Simulation summary

La2FeZnO6 (R-3), at 5 GPa by HSE06 hybrid DFT → largest spin moment on one atom 1.874 μB
Mn3ZnS2Te2 (Pm), +2.4% shear strain between [001] and [010] by revPBE0 → largest spin moment on one atom 4.512 μB